Within r²SCAN+rVV10, Ba and Sb on each other's sites in BaSb2 (space group P21/m) (charge: 0) (remark: ends as another defect, in which an exchanged atom lies far from the site that it was given) is found to have an energy to exchange two nearby atoms of 2.24 eV. Sb on the Te site (Sb_Te) in orthorhombic Te2SO7 (space group #31) was studied in HSE06 (remark: The perfect crystal gains by a distortion that a defect or a carrier set off in another calculation, so it is probably unstable at 0 K, and these numbers are for the undistorted form), where its transition level above valence band (+1/-1) equals 1.81 eV and its transition level below conduction band (+1/-1) equals 2.64 eV. A configurationally random alloy of Y3Zr3FeSb2 (space group #189) was studied in r²SCAN+rVV10 (remark: The cell didn't keep the structure that is given, since the atoms of one kind of site moved 0.24 Å together, so its values are those of a distorted form), where its formation energy equals -0.53 eV/atom. Within HSE06, interstitial Ta (Ta_i) in monoclinic HfO2 is found to have a transition level above valence band (+2/+1) of 4.14 eV, a transition level below conduction band (+2/+1) of 1.58 eV, a transition level above valence band (+1/0) of 4.58 eV, a transition level below conduction band (+1/0) of 1.13 eV, a transition level above valence band (0/-1) of 4.98 eV and a transition level below conduction band (0/-1) of 0.73 eV.